crystal & functional & computed largest E$_{g}$ near the Fermi energy [eV] & computed HOMO-LUMO gap [eV] & experiment \\
\hline
willemite-II trisilicon tetranitride & RPBE & 4.146 & 4.146 & Si3N4 (amorphous): band gap = 5.0 eV (298 K) \\